Simulation summary

DFT-r2SCAN run on B2Ru2Sm [Fddd] finished: colour CIELAB (L*) = 77, colour CIELAB (a*) = 0.00, colour CIELAB (b*) = 5, colour CIELAB (C*) = 5
DFT-r2SCAN run on AuCuPd2Sc4 [R-3m] finished: states at the Fermi level per eV per atom of its element (Sc 3d) = 0.77, states at the Fermi level per eV per atom of its element (Pd 4d) = 0.21, states at the Fermi level per eV per atom of its element (Cu 3d) = 0.10, states at the Fermi level per eV per atom of its element (Au 5d) = 0.12